DFT results

Sr2Al3Ge (No. 25) by HSE06 -> softest optical mode frequency at q = 0 (negative if unstable) 87.18 cm-1
Ca3AuN (No. 221), +2.4% uniaxial strain along [001] by r2SCAN -> softest optical mode frequency at q = 0 (negative if unstable) 64.51 cm-1
ZnNbPt2 (No. 123), on the lattice of MgNbPt2 by PET-OMAD-S (machine-learned potential) -> softest optical mode frequency at q = 0 (negative if unstable) 78.04 cm-1
MgPtPd2 (No. 123), +2% biaxial strain in the (001) plane by PET-OMat-S (machine-learned potential) -> softest optical mode frequency at q = 0 (negative if unstable) 108.2 cm-1
HgSnCl6 (No. 148) by r2SCAN -> softest optical mode frequency at q = 0 (negative if unstable) 44.42 cm-1, average electronic part of the relative permittivity 4.179, mean long-wavelength refractive index 2.044
Na4H3F (No. 139) by r2SCAN -> softest optical mode frequency at q = 0 (negative if unstable) 148.3 cm-1
HfRh2Zn (No. 47) by HSE06 -> softest optical mode frequency at q = 0 (negative if unstable) 120.0 cm-1
ScAg4Al (No. 216), on the lattice of ScCu4Al by HSE06 -> softest optical mode frequency at q = 0 (negative if unstable) -96.55 cm-1
AuF2 (No. 64), +2% uniaxial strain along [001] by rVV10 -> softest optical mode frequency at q = 0 (negative if unstable) 49.38 cm-1
Cu2Co2PtNi (P4/mmm) by EAM (force field) -> softest optical mode frequency at q = 0 (negative if unstable) 77.05 cm-1
β-SeO2, +0.8% biaxial strain in the (001) plane by HSE06+D3(BJ) -> softest optical mode frequency at q = 0 (negative if unstable) 39.87 cm-1
CrB-type YGe (No. 63), -3.6% uniaxial strain along [100] by HSE06 -> softest optical mode frequency at q = 0 (negative if unstable) 112.3 cm-1
NiInBi (No. 186) by r2SCAN -> softest optical mode frequency at q = 0 (negative if unstable) 47.40 cm-1
LiCu3 (No. 221) by HSEsol -> softest optical mode frequency at q = 0 (negative if unstable) 168.0 cm-1
Ba2PBr (No. 166), on the lattice of Ba2PCl by PET-OMat-S (machine-learned potential) -> softest optical mode frequency at q = 0 (negative if unstable) 72.69 cm-1
Hg3SSe2 (No. 156), -2.4% uniaxial strain along [11-20] by PBEsol -> softest optical mode frequency at q = 0 (negative if unstable) 15.94 cm-1
In4NPAs2 (P3m1), -1.5% biaxial strain in the (10-10) plane by PBEsol -> softest optical mode frequency at q = 0 (negative if unstable) 30.13 cm-1
MnCo2AgN (P4/mmm) by r2SCAN -> softest optical mode frequency at q = 0 (negative if unstable) 150.3 cm-1
Pt4Zn3Al (I4/mmm) by optPBE-vdW -> softest optical mode frequency at q = 0 (negative if unstable) 60.97 cm-1
Nb2CrMn (No. 225), +2% uniaxial strain along [001], other dimensions held by r2SCAN -> softest optical mode frequency at q = 0 (negative if unstable) 217.9 cm-1
V4WOs (No. 65) by PET-OMat-S (machine-learned potential) -> softest optical mode frequency at q = 0 (negative if unstable) 149.8 cm-1
SrBaZnN2 (No. 107) by SevenNet-l3i5 (machine-learned potential) -> softest optical mode frequency at q = 0 (negative if unstable) 61.87 cm-1
LiB (P63/mmc), on the lattice of IrB by SOGGA -> softest optical mode frequency at q = 0 (negative if unstable) -360.0 cm-1
LaY2LuO6 (No. 156), -1% biaxial strain in the (0001) plane by r2SCAN -> softest optical mode frequency at q = 0 (negative if unstable) 67.15 cm-1, average electronic part of the relative permittivity 4.252, mean long-wavelength refractive index 2.062, birefringence (ne − no) -0.050